When the gas-phase reaction La(iPr)3 → La(iPr)2 + iPr is calculated with r2SCAN-D4//PBE0-D3(BJ) (remark: not checked against measurements), the bond dissociation enthalpy (BDE) at 298 K is 228.0 kJ/mol.
We ran r2SCAN+rVV10 on the reaction O-H* + Ru(EtCp)(dmpd) → O-Ru(dmpd)* + EtCpH (Ru(EtCp)(dmpd) = (2,4-dimethylpentadienyl)(ethylcyclopentadienyl)ruthenium) on amorphous SiO2 with 4.1 OH per nm² (1.45 nm² cell) (remark: this method missed its lab check on barriers; an approximate top, which may be no true saddle; one patch of a glass that a learned potential made; the saddle may be that of another motion; the slab has a lower form) and found that its activation energy E$_{a}$ referenced to the adsorbed state is 1.46 eV and its apparent barrier (transition state vs. separated reactants) is 0.22 eV.
We ran r2SCAN ΔSCF on r2SCAN+rVV10 geometries on a surface O atom (bonded to Ga and 3 In; 2.9 Å below the adsorbate-free surface's top heavy atom) beside reacted HF (split into F (on In and Zn) and H (on O)) on bare amorphous InGaZnO4 (coverage 0.86 per nm²) (remark: its lab check passed, but had no case like this; one small patch, and a learned potential made the glass; other products may be lower) and found that its E$_{B}$(O 1s) (adsorbate-free surface E$_{vac}$ = 0, calibrated to one experimental line) is 536.44 eV, its ΔBE(O 1s) vs. the substrate peak is 0.40 eV, its initial-state component of the O 1s binding energy shift with respect to the substrate line is 0.50 eV and its final-state contribution to the O 1s core-level shift relative to the substrate peak is -0.10 eV.
We ran B2GP-PLYP-D3(BJ)//ωB97X-D3(BJ) on the gas-phase DEA channel (COF)$_{2}$ + e⁻ → OCFCO⁻ (as loosely bound fragments) + F (parent molecule: oxalyl fluoride) (remark: not checked against measurements) and found that its E$_{th}$ (thermochemical, 0 K) is 2.50 eV.
We ran rev-vdW-DF2 on 3-hexyne adsorbed on bare Co(0001) (adsorbed as the whole molecule, 0.68 per square nanometre) (remark: the same calculation in r2SCAN+rVV10 missed its lab check) and found that its electronic adsorption energy ΔE$_{ads}$, exothermic negative is -2.93 eV.
When the reaction Ru(C6H6)(chd) → C12H13Ru* + H* (by C-H scission; Ru(C6H6)(chd) = (benzene)(1,3-cyclohexadiene)ruthenium) at a full inhibitor layer of aniline (bound by aniline → C6H6N* + ½ H2; 1.9 per nm²) on clean ruthenium (0001) surface (cell footprint 1.57 nm², gas pressure set to 10 Pa) is calculated with transition-state theory on optB88-vdW//r2SCAN+rVV10 (remark: not checked against measurements; a spectator ligand has slipped on or left its metal; an unconfirmed saddle; the top may be a constrained point on the way into the layer; with estimated vibrations), the Arrhenius activation energy at 250 °C, relative to the adsorbed state is 0.79 eV, the log10 of the rate constant from the adsorbed state in s⁻¹ at 250 °C is 5.3, the decadic logarithm of the reverse reaction rate constant, k in s⁻¹, at 250 °C is 11.5 and the log10 of the reactive uptake coefficient at 250 °C is -3.1.
We ran rev-vdW-DF2 on r2SCAN+rVV10 geometries on the reaction P-O + H2 → P-H + H-O of one molecule with one P-O bond in phosphosilicate glass with one P to eight Si (modelled as Si32P4O74) (at one 1.55 Å bond picked as typical, with the attacked P bonded to 4 O, and the leaving O to 1 P and 1 Si at an angle of 145° to the bond) (remark: barely checked against measurements; the glass is a bond-switching model; probably about 0.2 eV too low, to judge by coupled cluster on molecules; the highest of 2 saddles; the H passes by way of another atom; a higher saddle may lie on the way) and found that its reaction barrier measured from the free molecule and the empty glass is 2.17 eV and its transition-state energy above the molecule's lowest state beside the bond is 1.95 eV.
When the reaction Si-O + H2O → Si-OH + H-O of one molecule with one Si-O bond in vitreous HfSiO$_{4}$ (at one 1.61 Å bond picked as typical, with the attacked Si bonded to 4 O, and the leaving O to 1 Si and 2 Hf at angles of 96° and 159° to the bond, at the transition state) is calculated with r2SCAN+rVV10 (remark: a learned potential made the glass; other bonds change too; the attacked bond doesn't fully break), the partial charge of the attacked silicon from Bader analysis is 3.23 e, the leaving O Bader charge is -1.46 e, the q$_{Bader}$(O of the molecule) is -1.38 e and the transferred-H Bader charge is 0.64 e.
When an I atom (bonded to 3 Rh of the surface; one of 2 alike) of reacted SiH2I2 (split into SiH (on Rh), H (on Rh) and 2 × I (on Rh)) on adsorbate-free Rh(111) (adsorbed at an areal density of 1.01/nm²) is calculated with r2SCAN ΔSCF on r2SCAN+rVV10 geometries (remark: not checked against measurements; other products may be lower), the ΔE$_{B}$(I 3d5/2) relative to Si-bonded I in SiH$_{2}$I$_{2}$ gas with the surface's pre-adsorption work function added is -1.79 eV, the ΔBE_initial(I 3d5/2) vs. I bonded to Si in SiH$_{2}$I$_{2}$(g), with Φ of the adsorbate-free surface added is 1.40 eV and the final-state effect on the I 3d5/2 core-electron binding energy shift from I bonded to Si in gaseous SiH$_{2}$I$_{2}$, with energy scales aligned by adding the adsorbate-free surface's work function is -3.19 eV.
When the band of the bend of NH bonded to two Si (mixed with the wag of NH2 bonded to Si; the lower in wavenumber of 2 such; one mode per cell) at the reacting site after the step N-H* + MoCl5 → N-MoCl4* + HCl on β-Si3N4(0001) with 6.0 NH2 and 6.0 NH per nm² (1.5 nm² cell) is calculated with r2SCAN+rVV10 (remark: such values missed their lab check in r2SCAN+rVV10; the product may have lower forms; less sure, as it couples to atoms that were held), the harmonic vibrational frequency is 718 cm^-1 and the harmonic band position after H → D exchange is 514 cm^-1.
We ran r2SCAN-D4//ωB97X-D3(BJ) (ωB97X-V for some structures) on the gas-phase reaction MoOF4 + SiH3NHSiH3 → MoO(N(SiH3)2)F3 + HF (second reactant: a molecular model of an imide bridge; surface modeled: silicon nitride) (remark: not checked against measurements; the saddle lies below the separated products) and found that its singlet TS enthalpy relative to isolated reactants (T = 298 K) is 35.3 kJ/mol.
We ran r2SCAN-D4//ωB97X-D3(BJ) on the gas-phase ion-pair formation e⁻ + ZnCl2(NCMe) → ZnCl(NCMe)⁺ + Cl⁻ + e⁻ (NCMe: acetonitrile) (remark: not checked against measurements) and found that its E$_{th}$ (thermochemical, 0 K) is 6.85 eV.
When [Ni(C$_{6}$H$_{5}$O$_{2}$)(H$_{2}$O)$_{4}$]+ (solvent: water) (octahedral, triplet, ligand bound by 1 phenolic O and 1 phenolic OH, protonated at coordinated phenolic O; ligand, in any protonation state: catecholate) is calculated with B3LYP-D4/C-PCM with 12 explicit outer waters, the mean bond length from Ni to the ligand's phenolic O is 2.043 Å, the mean bond length from Ni to the ligand's phenolic OH is 2.093 Å, the mean nickel–oxygen distance for inner-sphere water ligands is 2.116 Å, the number of solute–H···OH₂ hydrogen bonds to the outer waters is 9 and the n$_{HB}$ accepted from outer-shell waters is 6.
When the aqueous cleavage of the Si-O bond of SiF3-OGe(OH)3 (a cluster model of SiGe's oxide) by HF2⁻ (3 further explicit waters, etchant at 1 mol/L, associative path) is calculated with LC-ωPBE-D3(BJ)/SMD//B3LYP-D4 (remark: this method missed its lab check), the Δ‡G at 25 °C (greatest increase from the reactants or any preceding local minimum) is 28.3 kJ/mol and the lg(k/s⁻¹) per bond from Eyring theory at 25 °C and c(etchant) = 1 mol/L is 7.8.
When the gas-phase reaction Sn(OtBu)4 + NH3 → Sn(NH2)(OtBu)3 + tBuOH is calculated with transition-state theory on ωB97M(2)//PBE0-D3(BJ) (remark: not checked against measurements; the barrier from the reactants' complex may be much higher), the log10 of the pseudo-first-order rate constant in s⁻¹ at 100 Pa of co-reactant and 200 °C is -2.4, the log10 of the pseudo-first-order rate constant in s⁻¹ at 100 Pa of co-reactant and 300 °C is -1.5 and the log10 of the pseudo-first-order rate constant in s⁻¹ at 100 Pa of co-reactant and 400 °C is -0.9.
When the reaction CH3* + H* → CH4(g) (recombinative desorption) at neighbouring atoms of two dimers in one row (Si-CH3 and Si-H) on otherwise H-passivated Si(001)-2×1 surface (2.36 nm² supercell) is calculated with rev-vdW-DF2//r2SCAN+rVV10 (remark: r2SCAN+rVV10 missed its lab check on barriers; a state with two lone dangling bonds may have a lower, spin-polarized form), the activation barrier is 2.88 eV and the energy barrier of the reverse surface reaction, from adsorbed products is 0.93 eV.